Computed values

## Cu2CrSe4 [P-42m, No. 111], free-standing 2D crystal, 1 monolayer
r²SCAN+rVV10 results
ionization potential: 5.11 eV

## NiTa2F12 [P-1, No. 2], free-standing 2D crystal, 1 monolayer
r²SCAN results
ionization potential: 8.56 eV

## AgCuAl2Te4 (100) [I-42m, No. 121], 6.1-Å-thick slab
HSEsol results
ionization potential: 5.67 eV

## Ca2HgBr6 [C2/m], sheet, 4 layers
HSE12s+SOC results
ionization potential: 7.91 eV

## PbCdSTe (11-20) [R3m, No. 160], 4.2-Å-thick slab
HSE06@PBE results
ionization potential: 5.57 eV

## ordered Mg0.25Hg0.75S0.75Se0.25 (11-20) [R3m, No. 160], 4.2-Å-thick slab
HSE06 results
ionization potential: 6.25 eV

## ilmenite ZnSnO3 (0001), 9.4-Å-thick slab
PBEsol results
ionization potential: 6.95 eV

## TlO3Cl (11-20) [R3m, No. 160], 6.0-Å-thick slab
LDA results
ionization potential: 6.94 eV